Calculated properties

Ca8Nb7VO24(O2)4 (P1) was studied in G0W0 with spin-orbit coupling, where its computed band-gap energy equals 3.90 eV.

Cd₄O₉Ta₂ (P-3c1, trigonal) was studied in HSE, where its computed band-gap energy equals 3.88 eV.